formula & symmetry & case & method & remark & result \\
\hline
orthorhombic FeSe$_2$ & - & substitutional phosphorus impurity at the selenium site & r2SCAN with HSE06 band edges & further charges may be stable & ZPL of the conduction-band-to-defect transition (initial charge state 0) 0.86 eV; relaxation energy for electron capture in charge state 0 0.30 eV; average phonon energy ⟨ħω⟩ for electron trapping at a defect of charge 0 31 meV; lower limit on the Huang–Rhys factor for electron capture by a center of charge 0 9.6; classical CC-diagram barrier to nonradiative electron trapping by a defect of charge 0 0.27 eV; luminescence peak if a centre of charge 0 captures an electron radiatively 0.56 eV \\
K2HfF6 & Fm-3m & (110) surface, ending in 2 F over K2HfF2 & r²SCAN & - & E$_{SS}$ − E$_V$ (filled surface states) 0.20 eV; directionally averaged tensile surface stress -0.1 N/m \\
Na$_2$Te$_2$O$_5$ & C2/c, no. 15 & hydrogen interstitial & r2SCAN with HSE06 band edges & further charges may be stable & ε(+1/−1) − E$_v$ 2.98 eV; E$_c$ − ε(+1/−1) 1.11 eV \\
alpha-Al2O3 & R-3c & Si on Al's site next to Y on Al's site & HSE06 & - & total magnetisation (charge state +1) 0 Bohr magnetons; total magnetisation (charge state -1) 0 Bohr magnetons \\
SrCa$_5$S$_6$ & C2/m, no. 12 & substitutional lithium impurity at the calcium site, 4g site at (0, 0.33, 0) & r2SCAN with HSE06 band edges & - & ZPL of the conduction-band-to-defect transition (initial charge state 0) 2.96 eV; relaxation energy for electron capture in charge state 0 0.51 eV; average phonon energy ⟨ħω⟩ for electron trapping at a defect of charge 0 31 meV; lower limit on the Huang–Rhys factor for electron capture by a center of charge 0 16.5; classical CC-diagram barrier to nonradiative electron trapping by a defect of charge 0 2.95 eV; luminescence peak if a centre of charge 0 captures an electron radiatively 2.45 eV \\
Ba$_5$Se$_4$S & Immm, no. 71 & (105) face, Ba$_5$Se$_4$S termination above Ba$_5$Se$_4$S & r2SCAN+rVV10 & - & outward displacement of the outermost Ba atoms relative to the slab centre -0.06 angstrom; outward displacement of the outermost Se atoms relative to the slab centre -0.01 angstrom; outward displacement of the outermost S atoms relative to the slab centre -0.11 angstrom \\
LuOBr & P4/nmm, no. 129 & (001) face, Br termination above Lu & r2SCAN+rVV10 & - & surface energy γ 0.15 J m-2 \\
Zr2Pt2GaSb & I-42d & O on Sb's site & r2SCAN with HSE06 band edges & further charges may be stable & number of unpaired electrons in the 0 charge state 1; number of unpaired electrons in the -1 charge state 0.00; number of unpaired electrons in the -2 charge state 1; number of unpaired electrons in the -3 charge state 0.00 \\
quartz-type GeO$_2$ & - & substitutional nitrogen impurity at the oxygen site next to a substitutional nitrogen impurity at the oxygen site & HSE06 & the host may rearrange around N_O–N_O(+2); the host may rearrange around N_O(+2) & E$_{bind}$ for Fermi level at the host's own trapped hole's level (positive = bound) 0.91 eV \\
hexagonal La2O3 & P-3m1 & N on O's site next to interstitial H & HSE06 & - & total magnetisation (charge state 0) 0 Bohr magnetons; total magnetisation (charge state -2) 0 Bohr magnetons \\
Rh2Zn5 & R-3m & Zn migration by the vacancy mechanism, path: the easiest that leads in all three directions & r2SCAN on a learned potential's paths & - & migration barrier E$_m$ for 3D percolation 0.74 eV \\
BaLa$_2$MnS$_5$ & I4/mcm, no. 140 & (101) face, half a layer of S termination above S and La & r²SCAN & - & surface energy γ 0.74 J m-2 \\
Ag2TeS3 & Cmc21 & (010) surface, ending in S over Te and Ag2S2, from the bulk band edges & HSE06 & - & ionization potential (IP) 5.86 eV \\
HfTiS$_4$ & P2/m, no. 10 & - & HSE06 & - & calculated single-layer band gap 1.27 eV \\
Na$_3$Ca$_3$InP$_4$ & P6$_3$mc, no. 186 & (11-20) face, Na (out of NaCa) termination above P, Ca (out of NaCa) and NaCaInP$_2$, from the bulk band edges & HSE06 & - & electron affinity 1.18 eV \\
TaNb5 & Cmmm & (110) surface, ending in Nb over Nb, Nb and Ta and, on the other side, ending in Nb over Nb and Ta & r²SCAN & - & averaged surface energy E$_{surf}$ 2.50 J m-2; mean direction-averaged surface stress (tensile positive) 1.3 N/m \\
TbVB$_4$ & Pbam, no. 55 & (010) face, 2 B termination above Tb & r²SCAN & - & surface energy γ 2.79 J m-2 \\
Bi$_6$TeO$_{12}$ & R-3, no. 148 & substitutional carbon impurity at the oxygen site, 18f site at (0.04, 0.17, 0.88) & r2SCAN+rVV10 with HSE06 band edges & further charges may be stable & ε(+2/+1) − E$_v$ 1.97 eV; E$_c$ − ε(+2/+1) 1.55 eV; ε(+1/−2) − E$_v$ 2.00 eV; E$_c$ − ε(+1/−2) 1.52 eV \\
2H-MoS$_2$ & - & substitutional indium impurity at the molybdenum site & DD-RSH-CAM & further charges may be stable & ε(0/−1) − E$_v$ 0.45 eV; E$_c$ − ε(0/−1) 1.03 eV \\
PbSb$_2$Te$_4$ & R-3m, no. 166 & (10-14) face, half a layer of Pb termination above Te, from the bulk band edges & HSE06 & - & ionization potential (IP) 4.58 eV \\
Pb$_2$B$_2$O$_5$ & P1, no. 1 & missing lead atom, 1a site at x = 0.57, y = 0.95, z = 0.86, growth conditions giving the lowest defect formation energy & r2SCAN with HSE06 band edges & further charges may be stable & formation energy E$_f$ of the defect with charge -1 for a Fermi level at the top of the valence band 3.53 eV; formation energy E$_f$ of the defect with charge -2 for a Fermi level at the top of the valence band 4.94 eV \\
CaNb$_2$O$_4$ & Pbcm, no. 57 & small hole polaron & r²SCAN & no self-trapped carrier was found & E$_{trap}$ 0.00 eV \\
Ba$_3$Sn$_2$P$_4$ & P2$_1$/c, no. 14 & - & r2SCAN+rVV10 & - & calculated E$_{gap}$ 0.97 eV \\
beta-Si$_3$N$_4$ & P6$_3$/m, no. 176 & substitutional carbon impurity at the nitrogen site next to the hydrogen interstitial & HSE06 & - & E$_{bind}$ for E$_F$ at the VBM (positive = bound) -0.85 eV; E$_{bind}$ for E$_F$ at midgap (positive = bound) 2.19 eV; E$_{bind}$ for E$_F$ at the CBM (positive = bound) -0.34 eV; E$_{bind}$ for neutral pair from neutral constituents (positive = bound) 4.10 eV \\
Zr$_{0.938}$Co$_{0.062}$O$_2$ & P2$_1$/c, no. 14 & disordered solid solution & r²SCAN & - & enthalpy of mixing 39.4 meV per atom; solid-solution interaction parameter W 2.018 eV per shared site; net spin magnetic moment per atom 0.02 Bohr magnetons per atom; theoretical density 5.75 g/cm3; relative volume deviation from Vegard's law 0.8 % \\
α-NaFeO2-type SrHfN2 & R-3m & Hf on Sr's site & r2SCAN with HSE06 band edges & further charges may be stable & ε(+2/+1) − E$_v$ 1.19 eV; E$_c$ − ε(+2/+1) 0.00 eV; ε(+1/0) − E$_v$ 1.19 eV; E$_c$ − ε(+1/0) 0.00 eV \\
CdSnP$_2$ chalcopyrite & - & phosphorus on the cadmium site & r2SCAN+rVV10 with HSE06 band edges & - & ZPL of the conduction-band-to-defect transition (initial charge state +2) 0.93 eV; relaxation energy for electron capture in charge state +2 0.28 eV; average phonon energy ⟨ħω⟩ for electron trapping at a defect of charge +2 23 meV; lower limit on the Huang–Rhys factor for electron capture by a center of charge +2 12.2; classical CC-diagram barrier to nonradiative electron trapping by a defect of charge +2 0.38 eV; luminescence peak if a centre of charge +2 captures an electron radiatively 0.65 eV \\
Ca2V3O8 & C2/m & neutral V vacancy, site 4h at 0 0.27 0.5, V-rich & r2SCAN+U & - & change in total magnetic moment -5 Bohr magnetons \\
perovskite SrHfS$_3$ & Pnma, no. 62 & (100) face, 2 S termination above Sr & r²SCAN & - & outward displacement of the outermost S atoms relative to the slab centre -0.15 angstrom \\
Sr3Sc2O6 & I4/mmm & interstitial Sc, in the growth that favours it most & r2SCAN with HSE06 band edges & further charges may be stable & formation energy E$_f$ of the defect with charge +3 for a Fermi level at the top of the valence band -6.77 eV \\
Sr3Fe2WO9 & C2/m & (100) surface, ending in O over O & r2SCAN+U & - & sphere-integrated magnetisation of the outermost iron atoms 3.61 Bohr magnetons \\
Sr$_2$HfO$_4$ & I4$_1$/acd, no. 142 & missing oxygen atom, crystallographic site 16d, x/a = 0, y/b = 0.25, z/c = 0.29 & r2SCAN with HSE06 band edges & further charges may be stable; The perfect crystal gains by a distortion that a defect or a carrier set off in another calculation, so it is probably unstable at 0 K, and these numbers are for the undistorted form & ε(+2/+1) − E$_v$ 3.24 eV; E$_c$ − ε(+2/+1) 2.31 eV; ε(+1/0) − E$_v$ 4.18 eV; E$_c$ − ε(+1/0) 1.37 eV \\